Calculated properties

optB88-vdW//rev-vdW-DF2 run on surface reaction Si2H6(ads) → SiH3SiH2(ads) + H(ads) on Co/Si-terminated CoSi(100) initially covered with CH2CHCH2 at 3.4 per nm², cell cross-section 1.17 nm^2 (remark: the same calculation in rev-vdW-DF2 missed its lab check on clean surfaces' barriers; the layer rearranges into a higher form than its reference, and a lower one may exist; an adsorbed state may be short-lived; it may split as it lands) finished: activation energy from the adsorbed reactant = 0.12 eV
rev-vdW-DF2 run on the reaction AlH3(N(CH3)3)* → AlH3* + N(CH3)3* on Ir(111) precovered with 2.5 Me-amd per nm², 1.61 nm² cell, Me-amd: N,N'-dimethylacetamidinate (remark: this method missed its lab check on clean surfaces' barriers; it may split as it lands; the barrier may be too high, as the path starts above the reactants' lowest state) finished: activation energy from the adsorbed reactant = 1.46 eV
r²SCAN+rVV10//rev-vdW-DF2 run on the reaction Rh(PF3)2* → Rh(PF3)* + PF3* on Rh(100) (remark: the same calculation in rev-vdW-DF2 missed its lab check; a ligand is bound by another atom than usual; an earlier saddle may be higher) finished: activation energy from the adsorbed reactant = 0.24 eV
r²SCAN+rVV10//rev-vdW-DF2 run on H abstraction from the dmbd ligand, Ru(dmbd)(CO)3* → Ru(CH3C(CH)C(CH2)CH3)(CO)3* + H*, on CO-covered Ru(0001) (3.8 nm⁻²), 1.59 nm² cell, dmbd: 2,3-dimethylbutadiene (remark: the same calculation in rev-vdW-DF2 missed its lab check on clean surfaces' barriers; a ligand is bound by another atom than usual; an adsorbed state may be short-lived) finished: activation energy from the adsorbed reactant = 0.35 eV